1. trirutile NiTa2O6: HLE16 magnetization M 0.2 Bohr magnetons per atom
2. TlTaF6 [R-3m], (11-20) slab, t_film = 3.9 Å: PBEsol mean nearest-neighbor separation 2.016 Å, separation of the film's two opposite outermost atomic planes 2.643 Å, min. internuclear distance 1.904 Å
3. MnPt3O6 [Cmmm], neutral platinum vacancy (VPt) (6-fold site), calculated in a cell of 30 atoms: LDA (remark: not the ground state; doubtful: the moment doesn't fit the electron count, so bands are partly filled on this k-mesh) net spin magnetic moment per cell 11.14 μB, largest single-site spin moment (m_max) 3.835 μB
4. NbSe2 [P6_3/mmc], zinc-for-niobium substitution (ZnNb) (site 1 of 2), 1 out of 12: r2SCAN+D3(BJ) density of electronic states g(E) within roughly 0.4 eV on either side of the Fermi level 0.569 states/eV per atom
5. GaAl2P2As [I-4m2]: GFN1-xTB (tight binding) bulk modulus K 68 GPa
6. BaTiP2O8 [P-3]: HSE06 photon energy at which the absorption coefficient reaches 10 μm⁻¹ 4.706 eV, R at 589 nm 8.575 %, RI at 589 nm 1.828, imaginary refractive index (589 nm) 0.000, RI at 193 nm 1.755, imaginary refractive index (193 nm) 0.311
7. Fe5Ge3 [Im-3m]: TM (remark: doubtful: it includes the strain energy of another functional's geometry) E_f -0.1 eV atom⁻¹
8. Pd6AlSn2 [P-62m]: PBEsol density of electronic states g(E) within roughly 0.4 eV on either side of the Fermi level 0.328 states/eV per atom
9. SnGeS2Se2 [P3m1], neutral germanium self-interstitial (Ge_i), 24-atom supercell, referenced to the pure elements: PET-OMAD-S+D3(BJ) (machine-learned potential) formation energy 0.0 eV
10. CuInSn [R-3m]: HSE06 density of electronic states g(E) within roughly 0.2 eV on either side of the Fermi level 0.322 states/eV per atom
11. La4As2TeS [Imma], (110) surface, 15.3 Å film: HISS density of electronic states g(E) within roughly 0.2 eV on either side of the Fermi level 0.380 states/eV per atom
12. BiScTe3 [R3m], sheet, 1 layer thick: r2SCAN+D3(BJ) mean nearest-neighbor separation 2.968 Å, out-of-plane distance between the outermost atoms 7.132 Å, a-axis lattice constant 4.246 Å
13. LiCrSe2 [P-3m1], (10-10) slab, t_film = 9.5 Å: LDA+U magnetization M 0.8 Bohr magnetons per atom
14. V6CuAg3 [Amm2]: PBEsol (remark: doubtful: it relaxed to a cell whose proportions differ from the given one's by over 8%) E_f 0.1 eV atom⁻¹
15. HgGeF6 [R-3], neutral fluorine vacancy (VF), calculated in a cell of 32 atoms: r2SCAN average outward breathing displacement of the defect's nearest neighbours 0.395 Å, maximum atomic displacement in the host lattice 0.681 Å
16. PbMn2I6 [C2/m], sheet, 2 layers thick: MS0 largest single-site spin moment (m_max) 4.524 μB
17. Zr2Nb2WC5 [Cm], neutral carbon vacancy (VC) (site 2 of 5), 30-atom supercell, referenced to the pure elements: PBEsol formation energy 0.2 eV
18. TiIr3O8 [R-3], nitrogen-for-oxygen substitution (NO) (next to 3 Ir), 1 out of 16: SevenNet-l3i5 (machine-learned potential) substitution energy 2.6 eV
19. half-Heusler ZrRuSb: r2SCAN density of electronic states g(E) within roughly 0.2 eV on either side of the Fermi level 1.304 states/eV per atom, average Fermi velocity 2.917 10⁵ m/s
20. Ti3IrO [I4/mcm], neutral hydrogen at an interstitial site (H_i), calculated in a cell of 30 atoms: PBEsol density of electronic states g(E) within roughly 0.4 eV on either side of the Fermi level 0.806 states/eV per atom
21. NbB2 [P-3m1], vanadium-for-niobium substitution, 1 out of 18: r2SCAN+SOC density of electronic states g(E) within roughly 0.4 eV on either side of the Fermi level 0.342 states/eV per atom
22. Fe4ZnGaC2 [P-6m2]: r2SCAN density of electronic states g(E) within roughly 0.4 eV on either side of the Fermi level 0.495 states/eV per atom, spin polarisation of the electronic states near the Fermi level -46.02 %, largest single-site spin moment (m_max) 1.718 μB
23. LaPt2PdSi2 [C2/m], Ir substituting for Pt, 1 in 8: PBEsol density of electronic states g(E) within roughly 0.4 eV on either side of the Fermi level 0.413 states/eV per atom
24. NpO2F2 [R-3m]: PET-OMat-S+D3(BJ) (machine-learned potential) volume per atom 16 Å^3/atom
25. YZn2Ga2 [I4/mmm], (100) slab, t_film = 6.1 Å: HSE06 workfunction 4.3 eV
26. ullmannite-type IrSbSe, (001) slab, t_film = 12.4 Å: HSE06 computed direct gap E_g,dir 0.981 eV
27. Au3Cu3Ga [P6_3/m], (0001) slab, t_film = 9.0 Å: vdW-DF3-opt1 (remark: doubtful: it includes the strain energy of another functional's geometry) surface formation energy 1.2 J/m^2
28. Ba2IrPdIn4 [Amm2], (010) slab, t_film = 9.0 Å: HSE06 (remark: doubtful: it includes the strain energy of another functional's geometry) surface formation energy 0.8 J/m^2
29. Ti6Ni3AgAl2 [I4mm]: HSE06 density of electronic states g(E) within roughly 0.4 eV on either side of the Fermi level 0.769 states/eV per atom
30. Zr3TaW8 [P3m1]: PET-OMat-S (machine-learned potential) shear modulus (VRH average) 73.10 GPa, Young's modulus (Voigt–Reuss–Hill average) 196.4 GPa, highest Γ-point phonon frequency of the simulation cell 260.7 cm^-1, ΔH_mix relative to TaW2 (P63/mmc) and ZrW2 (P63/mmc) -1.631 meV atom⁻¹, ν (Hill average) 0.343, isotropic aggregate V_P 4.604 km s⁻¹
31. TiW6 [R-3m]: optPBE-vdW density of electronic states g(E) within roughly 0.4 eV on either side of the Fermi level 0.471 states/eV per atom
32. Fe8Pt6CoPd [P-1]: EAM (force field) bulk modulus K 199 GPa